Compound; Space group; System; Theory; Solution energy of P [eV]; P solution enthalpy at saturation [eV]; Volume change per P solute atom [Å^3]; ΔH_sol(saturation) − ΔH_sol(elemental reference) [eV]
Sn2KGe3; C2/m; dilute P impurity; r2SCAN; 0.10; 0.73; -3.6; 0.62
α-MoSi2; -; dilute P impurity; r2SCAN; -0.22; 0.46; -0.6; 0.68
Ni3GeSi5; P3m1; dilute P solute; r2SCAN; 0.09; 0.39; -1.6; 0.31
WGe2; Pnma; dilute P solute; r2SCAN; -0.42; 0.43; -3.1; 0.85
NiGe2; Fm-3m; dilute P solute; r2SCAN; 0.07; 0.59; -1.9; 0.52
FeMn2Ge3; Cmmm; dilute P impurity; r2SCAN; -0.23; 1.11; -2.7; 1.35
KGe3Si2; C2/m; dilute P impurity; r2SCAN; 0.03; 0.99; 1.9; 0.96
Ni4GeSi7; P-43m; dilute P impurity; r2SCAN; 0.14; 0.45; -1.4; 0.31
SnGe2; Pmma; dilute P impurity; r2SCAN; 0.14; 0.25; -11.5; 0.11